First-principles data

* elementary step Nb(CH3)3Cl2* ⟶ Nb(CH3)2Cl2* + CH3* on NbSi2(10-12) (Si termination) precovered with 6.5 CH3/nm², lateral cell area: 1.53 nm²: rev-vdW-DF2 (remark: the barrier may be far too high, as the path may not begin at the reactant's lowest pose; the saddle has no imaginary mode on a rigid slab; the surface itself rearranges; the layer rearranges into a higher form than its reference, and a lower one may exist; may include a further rebuilding of the surface) Nb-C distance in the transition state (breaking bond) 3.18 Å, net Bader charge on the adsorbate in the transition state -1.35 e, zero-point correction to the forward barrier 0.10 eV